{"compound": "magnesium monoxide", "space_group": "Fm-3m", "system": "N substituting for O, total spin moment of 1 μB in the +2 charge state and 2 μB in the +1 charge state", "method": "hybrid DFT (HSE06)", "remark": "one charge is never the lowest (negative U); a lower electronic state was found; from an extrapolated curve; such values missed their lab check", "Franck–Condon relaxation energy in charge state +2 after a vertical transition from charge state +1 [eV]": 2.43}